When V_Zr⁰ (8-fold site) in Zr5Ge3O [#193] (supercell size: 36 atoms) is calculated with r2SCAN, the density of states within about 0.4 eV of the Fermi level is 0.474 states/eV per atom.
We ran PBEsol on F substituting for O in PuO2 [Fm-3m] (1 in 16) and found that its net spin moment of the cell is 33 μB and its largest spin moment on one atom is 3.782 μB.